Within PBEsol, α′-Ag3In [Pm-3m] is found to have a ρ(300 K) of 5.1 micro-ohm cm.